DFT results

self-trapped holes (a peroxide at charge +2) in amorphous In-Ga-Zn oxide (In:Ga:Zn = 4:1:1), on atoms within a few Å of an O site at the top of the valence band, originally bonded to Zn at 1.98 Å, In at 2.05 Å, In at 2.13 Å | HISS (remark: a learned potential made the glass; not checked against measurements, and a related check on crystals missed; one site in one model) | trap depth E_c − E_t (+2/0) 1.65 eV | trap level E_t − E_v (+2/0) 1.46 eV
atomic F adsorbed on bare monoclinic HfO2(001), coverage 0.95 per nm² | RPBE-D3//r2SCAN+rVV10 (remark: not checked against measurements; the surface is metastable, as it has a lower form; a bond of the surface opens) | E_ad (negative values indicate attraction to the surface) -3.27 eV | E_ad referenced to 0.5 F2 -2.29 eV
Hf in place of one Ni atom 4.2 Å below the Al/Ni-terminated NiAl(110) surface | RPBE on rescaled rev-vdW-DF2 geometries (remark: the same calculation in rev-vdW-DF2 missed its lab check on pure metals) | substitution energy of Hf for Ni relative to solid Hf and ferromagnetic bulk Ni 2.34 eV
c-silicon, point defect Co_Si, total magnetic moment 2 μB for q = -1 and 3 μB for q = -2 | DD-r2SCAN (remark: such values missed their lab check) | relaxation energy in charge state -1, from the equilibrium geometry of charge state -2 0.12 eV | Huang–Rhys S of the final charge state -1 after a vertical transition at the geometry of charge state -2 5.9 | effective phonon energy ħΩ in charge state -1, along the -1/-2 configuration coordinate 20 meV | relaxation energy in charge state -2, from the equilibrium geometry of charge state -1 0.12 eV | Huang–Rhys S of the final charge state -2 after a vertical transition at the geometry of charge state -1 6.1 | effective phonon energy ħΩ in charge state -2, along the -1/-2 configuration coordinate 20 meV
baddeleyite (zirconia), point defect C_Zr, neutral, off-site C, vacancy–interstitial-like, defect concentration 1×10²⁰ cm⁻³ | r2SCAN + T-matrix and Boltzmann transport (remark: this method missed its lab check; the host's anharmonic force constants fit less well than usual) | average inverse relaxation time for phonon-defect scattering at 1.5 THz 8.5 ns⁻¹ | average inverse relaxation time for phonon-defect scattering at 2 THz 28 ns⁻¹ | average inverse relaxation time for phonon-defect scattering at 3 THz 130 ns⁻¹ | average inverse relaxation time for phonon-defect scattering at 4 THz 170 ns⁻¹ | average inverse relaxation time for phonon-defect scattering at 6 THz 220 ns⁻¹ | average inverse relaxation time for phonon-defect scattering at 8 THz 220 ns⁻¹
bare TiN(100), reaction Ru(dmbd)(CO)3 → Ru(dmbd)(CO)2* + CO* (Ru(dmbd)(CO)3 = tricarbonyl(2,3-dimethylbutadiene)ruthenium) at a full inhibitor layer of trimethoxy(propyl)silane (bound by Si(nPr)(OMe)3 → SiC5H13O2* + CH3O*; 1.7 per nm²), 1.78 nm² cell | optB88-vdW//r2SCAN+rVV10 (remark: not checked against measurements) | energy of the adsorbed products relative to the separated reactants 0.03 eV
gaseous Si(CH3)3(N(C(CH3)(NCH(CH3)2))(CH(CH3)2)) | PBE0-D3(BJ) | d_min(C-H) 1.090 Å | longest C–H bond distance 1.10 Å | smallest C-C internuclear separation 1.500 Å | maximum C-C bond length 1.52 Å | d_min(C-N) 1.280 Å | longest C–N bond distance 1.46 Å
a free-standing (100) film of 2 cation layers cut from non-polar orthorhombic (Pbcn) Hf0.5Zr0.5O2, indexed on a 4.9 × 5.7 × 5.2 Å cell, Hf and Zr in alternate planes, bare | HSE06 on r2SCAN+rVV10 geometries (remark: not checked against measurements) | bulk energy of the parent phase with respect to monoclinic P21/c bulk 84.1 meV per cation
4H-silicon carbide in No. 186, point defect Ni_i, 4H polytype, charge +2, spin 1, about C3v symmetry, nucleus: Si with 4 C at 1.87 to 1.93 Å, 3.78 Å from the atom with the most spin, mean of 3 alike | HSE | spin density integrated over the atom's Voronoi cell 0.011 electrons | l = 0 projected spin population in the atom's PAW sphere 0.001 electrons | N_p↑ − N_p↓ in the atom's PAW sphere 0.004 electrons | d contribution to the site's PAW-sphere spin magnetisation 0.002 electrons
amorphous In-Zn oxide (In:Zn = 1:1), O atom (neighbours Zn at 1.92 Å (which has 4 O), Zn at 2.02 Å (4 O), Zn at 2.07 Å (4 O), In at 2.16 Å (5 O)), defect-free, quenched sample 1, 1 eV broadening, energy scale calibrated to ZnO's measured peak | LAK with a full core hole on r2SCAN geometries (remark: not checked against measurements; a learned potential made the glass) | O K-edge XAS peak cross-section (1st of 2 peaks) 1.11 Mb | σ_abs at O K-edge peak 2 of 2 0.66 Mb
amorphous Si3N4 with 4.3 NH2 and 4.3 NH per 100 Å² of surface, reaction N-H* + MoCp2H2 → N-MoH2(C5H5)* + CpH (MoCp2H2 = bis(cyclopentadienyl)dihydridomolybdenum) at a full inhibitor layer of acetylacetone (enol) (bound by Hacac + NH2* → C5H7O2* + NH3; 3.4 per nm²), less one molecule per cell,, 1.16 nm² surface unit cell | HSE06-D3(BJ)//r2SCAN+rVV10 (remark: not checked against measurements; its edge-sharing tetrahedra may be unusually reactive; one patch of a glass that a learned potential made; the slab has a lower form) | energy of the adsorbed products relative to the separated reactants 2.75 eV | reaction energy from the separated reactants to the separated products 2.03 eV
gaseous Nb(NtBu)Br3, name: tribromo(tert-butylimido)niobium | ωB97X-D3(BJ) | q_Hirshfeld(Nb) 0.64 e | Hirshfeld charge on the NtBu ligand -0.11 e | charge on each bromine atom by Hirshfeld partitioning -0.18 e
interstitial molecular N2 in amorphous InGaZnO4, adjacent to a void, where the charge 0 state is an N2 molecule with no metal bound to either N, Fermi energy at the conduction band edge, relative to gaseous N2 | HSE06 (relaxed in HSE06) (remark: a learned potential made the glass; not checked against measurements; without dispersion; one site in one model) | formation energy in charge state 0 0.27 eV
product complex of the vapor-phase ligand redistribution Al(CH3)3 + BH3 → AlH(CH3)2 + BH2CH3, S = 0 | ωB97X-D3(BJ) | scissile Al–C bond distance 3.36 Å | MBO(Al–C) for the bond broken during the reaction 0.00 | scissile B–H bond distance 1.30 Å | MBO(B–H) for the bond broken during the reaction 0.52 | aluminum–hydrogen distance for the bond that the reaction forms 1.75 Å | Al-H MBO (bond formed on reaction) 0.43
reaction Ir(MeCp)(chd)* → Ir(cyclo[CH2CHCHCHCHCH])(MeCp)* + H* on Ir(111) precovered with 3.7 NH per nm², 1.61 nm² cell, chd: 1,3-cyclohexadiene | r2SCAN+rVV10//rev-vdW-DF2 (remark: the same calculation in rev-vdW-DF2 missed its lab check on clean surfaces' barriers; the barrier may be too high, as the path starts above the reactants' lowest state; the layer rearranges into a higher form than its reference, and a lower one may exist; the search may have missed a lower arrangement of the layer; it binds differently on the clean surface) | coverage-induced shift of the transition-state energy from its clean-surface value, both relative to the gas phase 1.09 eV
H-covered Ge(111) with one adatom bound to each topmost Ge, etch step (*Ge)GeI3 → *GeI + GeI2(g) (GeI2 leaving), 1.25 nm² supercell | rev-vdW-DF2//r2SCAN+rVV10 (remark: not checked against measurements) | reaction energy (to the adsorbed products, before desorption) 0.16 eV
regular Hf-O bond near the a-HfO2/a-SiO2 interface, 2.1 Å into the amorphous HfO2 from interface 1, total charge 0, reaction: Hf-O + H2 → Hf-H + H-O | HISS (remark: one path at one site in one model; not checked against measurements) | forward energy barrier 1.99 eV | reverse reaction barrier 0.34 eV | reaction energy, ΔE 1.65 eV
a 5-atom Ta cluster on Cu(111), lowest flat-lying form | r2SCAN+rVV10 | shortest Ta-Ta internuclear distance in the cluster 2.51 Å | nearest-neighbor distance to a surface Cu atom 2.54 Å | net atomic charge summed over the cluster, Bader method 1.70 e | m_s of the cluster (Hirshfeld, net) 1.9 Bohr magnetons | adhesion energy from a single-point free-cluster reference at the supported geometry (positive if bound) 13.04 eV
α-cristobalite SiO2(101) with 4.9 single silanols per nm², band of the antisymmetric Si-Cl stretch of Cl bonded to Si (mixed with the skeletal bend at Si bonded to three Cl and O; 2 modes per cell) at the reacting site after the step Hf-O-H* + SiCl4 → Hf-O-SiCl3* + HCl (earlier: HfCl4 binds at O-H and loses Cl as HCl, then H2O replaces the grafted group's Cl with OH, releasing HCl (three times)), 1.6 nm² cell | r2SCAN+rVV10 (remark: such values missed their lab check in r2SCAN+rVV10; the product may have lower forms) | harmonic band position averaged over modes with intensities as weights 598 cm⁻¹ | harmonic freq. (deuterated, H → D) 581 cm⁻¹
amorphous InGaZnO_x (In/Ga/Zn molar ratio 4/2/3), In atom (with a share of the trapped electrons; neighbours O at 2.13, 2.14, 2.14 and 2.32 Å; nearest metal Ga at 2.61 Å; 4.18 Å from the defect) at interstitial H (charge -1; as a hydroxyl; nearest metals Zn at 2.3 Å, Ga at 2.3 Å, Zn at 2.6 Å, Zn at 2.7 Å and In at 2.7 Å) | r²SCAN (remark: such values missed their lab check, which had only other elements; a learned potential made the glass; metals trap two of the electrons, and in HSE06 such forms are almost never as stable as charge +1) | QCC C_Q for In-115 -258 MHz | electric field gradient asymmetry parameter 0.25
gas-phase dissociative electron attachment e⁻ + Hf(CH2SiMe3)Cl3 → HfCl3 + CH2SiMe3⁻ | r2SCAN-D4//ωB97X-D3(BJ) (remark: not checked against measurements) | thermodynamic threshold energy at 0 K 2.68 eV
hydrogenated amorphous silicon carbonitride (SiCN:H) with 39% H (modelled as Si36N22C28H54), one CH4 molecule | rev-vdW-DF2 on r2SCAN+rVV10 geometries (remark: not checked against measurements; the glass is a bond-switching model; in some cells one of the path's saddles is unconfirmed, so the barrier may be too low) | median of E_TS − E_gas for permeation over 5 cells (TS: highest point of the easiest path through the glass, gas: free-gas reference state) 0.82 eV | median diffusion activation energy E_D (5 cells, maximum along the most favourable pathway through the glass, measured from the most stable site) 0.99 eV
amorphous InGaZnO_x (In/Ga/Zn molar ratio 2/3/1), Ga atom (neighbours O at 1.82, 1.84 and 1.94 Å; nearest metal In at 3.14 Å; 1.57 Å from the defect) with the most spin in its sphere at an O vacancy (charge +1; the missing O was bonded to 2 In and 1 Ga; nearest metals Ga at 1.6 Å, In at 2.5 Å, In at 2.6 Å, Zn at 2.9 Å and Ga at 2.9 Å) | LAK on r2SCAN geometries (remark: a learned potential made the glass; this form is never the stable one in HSE06) | site-projected s spin magnetisation (PAW sphere) 0.106 electrons | n_p↑ − n_p↓ within the atomic PAW sphere 0.097 electrons | net spin of d character in the atom's projector augmented-wave sphere 0.010 electrons
gas-phase ion-pair formation e⁻ + WEtF5 → WF5⁻ + C2H5⁺ + e⁻ | B2GP-PLYP-D3(BJ)//ωB97X-D3(BJ) (remark: not checked against measurements) | thermodynamic threshold energy at 0 K 7.79 eV
C96H54 model of a-C:H at 36 at% H, one HCl molecule, energetically preferred site in one glass model, centered 2.36 Å from the nearest atom of the unperturbed network, closest approach H–H at 2.07 Å, guest at rest | r2SCAN+rVV10 (remark: the glass is a bond-switching model; for the intact gas, which may also react with the glass) | highest harmonic frequency of the guest (host atoms fixed) 2650 cm⁻¹ | 2nd highest harmonic frequency of the guest (host atoms fixed) 490 cm⁻¹ | ω_harm of the guest (3rd highest mode, fixed host) 350 cm⁻¹ | 4th highest guest harmonic frequency in the frozen-host approximation 210 cm⁻¹ | 5th highest guest harmonic frequency in the frozen-host approximation 140 cm⁻¹ | 6th highest guest harmonic frequency in the frozen-host approximation 90 cm⁻¹
Ca7Tl3N2 in Cmmm, r2SCAN structure, axes c < a < b | LAK + Boltzmann transport with a constant relaxation time (remark: the same calculation in r2SCAN missed its lab check on Hall coefficients for a constant mean free path; a component's sign depends on the scattering that is assumed; may not be converged; so anisotropic that a polycrystal's value can lie far from the mean) | ordinary R_H (B ∥ a, B → 0, 295 K) 0.688 ×10⁻¹⁰ m³/C | 295 K ordinary Hall coeff. (low field, B along b, − for electrons, + for holes) 1.33 ×10⁻¹⁰ m³/C | low-field ordinary R_H (295 K, H ∥ c) 8.80 ×10⁻¹⁰ m³/C | ordinary ⟨R_H⟩ (295 K, B → 0, orientation average) 3.61 ×10⁻¹⁰ m³/C
gas-phase DEA pathway from TaCl4(OH) to the fragment anion OH⁻ and its neutral counterpart TaCl4 | B2GP-PLYP-D3(BJ)//ωB97X-D3(BJ) (remark: not checked against measurements) | thermodynamic threshold energy at 0 K 2.70 eV
the gas-phase oxidative addition Ru(Me-amd)2(CO) + HCl → RuH(Me-amd)2Cl(CO), Me-amd: N,N'-dimethylacetamidinate | PW6B95-D3(BJ) on a saddle from the learned potential OrbMol-v2 (remark: not checked against measurements; DFT didn't confirm this saddle) | relative electronic energy of the singlet TS for step 2 of 2 (separated reactants taken as zero) -32.3 kJ mol⁻¹
B-niobium pentoxide in No. 15, point defect Mg_i | HSE (remark: this charge state isn't settled) | nearest-neighbor Mg-O distance (charge state +2) 1.97 Å
bare (110)-oriented tungsten surface, surface W atom (bonded to 10 W, and to Cl of the adsorbate; level with the adsorbate-free surface's top heavy atom; one of 4 alike) beside reacted TiCl4 (split into Cl2Ti (on W) and 2 × Cl (on W)), adsorbate coverage of 0.88 per nm² | PBEsol ΔSCF on r2SCAN+rVV10 geometries (remark: its lab check passed, but had no case like this; other products may be lower) | W 4f7/2 core-electron binding energy (CEBE) from E_F on a scale anchored to one measured line 31.23 eV | ΔE_B(W 4f7/2) relative to the substrate line -0.16 eV
the reaction acac* + H2O* → Hacac* + OH* on Ru(10-15), Hacac: acetylacetone (enol), acac: acetylacetonate | rev-vdW-DF2 | O-H separation at the saddle point for the dissociating bond 1.23 Å | oxygen-hydrogen distance in the activated complex (bond being formed) 1.22 Å | magnitude of the imaginary frequency at the transition state in the rigid-slab approximation 804 cm⁻¹ | net charge on the adsorbate at the saddle point (Bader partitioning) -0.96 e | ZPE correction to E_a,fwd -0.09 eV
Si vacancy near the Si3N4/Si(001) interface, in Si, 3.8 Å from interface 2, site coordinated by 4 Si, E_F at the Si VBM, chemical potential referenced to Si | HSE (remark: one site in one model; includes a wider rearrangement of the stack; not checked against measurements) | defect formation energy in charge state 0 3.25 eV | defect formation energy in charge state -1 3.93 eV | defect formation energy in charge state -2 5.19 eV